Formula	Symmetry	Method	Remark	Energy of formation [eV per atom]
Pb3SnSe4	C2/m, monoclinic	LAK	-	-0.61
Na2LiAlH6	Fm-3m	DFT-PBEsol	-	-0.25
MgZrRuRh	P4mm, tetragonal	rSCAN	-	-0.62
NbRhNi4	F-43m	DFT-PBEsol	-	-0.28
MgY2Zn	Fm-3m, cubic	optB86b-vdW	-	-0.20
Ba2CaRuSe6	I4/m, tetragonal	SevenNet-l3i5 (machine-learned potential)	-	-1.15
HfSiC2	Cm, monoclinic	DFT (r2SCAN)	-	-0.23
MgZn2In2O6	R3m, rhombohedral	DFT (LDA)	doubtful: it includes the strain energy of another functional's geometry	-1.84
NbSiC2	P63mc, hexagonal	BEEF-vdW	-	0.10
MgZn2O3	Pmn21, orthorhombic	DFT (r2SCAN)	-	-2.03
Ca3AlO4F	I4/mcm	optB88-vdW	doubtful: it includes the strain energy of another functional's geometry	-3.48
Rb2LiAgThO4	Cm, monoclinic	hybrid DFT (HSE06)	-	-2.00
Mo6N	P-31m, trigonal	PET-MAD-S 1.6 (machine-learned potential)	-	0.08
Cu2Ag2Al	I4/mmm, tetragonal	LDA+SOC	doubtful: it includes the strain energy of another functional's geometry	-0.06
Ti3Fe	Immm, orthorhombic	hybrid DFT (HSE06)	-	0.06
Bi4SeS3Te2	Pm, monoclinic	HSE06+D3(BJ)	-	-0.35
Cs5Rb3Te4	Pm, monoclinic	DFT (r2SCAN)	-	-1.23
K2LiTlI4	P2/m, monoclinic	PET-OMat-S (machine-learned potential)	-	-1.28
YCu3Al2	P6/mmm, hexagonal	PET-OMat-S (machine-learned potential)	-	-0.36
Sn3HgSeTe3	Amm2, orthorhombic	DFT (LDA)	doubtful: it includes the strain energy of another functional's geometry	-0.22
TiNb2Si2	P4/mbm, tetragonal	DFT-PBEsol	-	-0.83
Al3In2NAs4	Imm2, orthorhombic	r2SCAN+rVV10	-	-0.42
BaGeF	R-3m, rhombohedral	DFT (LDA)	-	-2.45
TaReS2Se2	P3m1, trigonal	HSE06+D3(BJ)	-	-0.71
CaMgLaAg	F-43m, cubic	DFT (r2SCAN)	-	-0.16
Pb2SnZnS4	Pm, monoclinic	DFT-PBEsol	-	-0.48
TiZrPtSe6	P312	optB88-vdW	-	-0.94
PbSnSeTe	R-3m, rhombohedral	DFT (r2SCAN)	-	-0.46
Sr2PbGe3Sb3As	Cm, monoclinic	MACE-MPA-0 (machine-learned potential)	-	-0.30
La2Zr2O5Te2	I4/mmm, tetragonal	DFT-PBEsol	-	-2.92
K2MgGeSeS3	Cm, monoclinic	vdW-DF2	-	-1.26
Na4AuBr3	Cmmm, orthorhombic	DFT-PBEsol	-	-1.23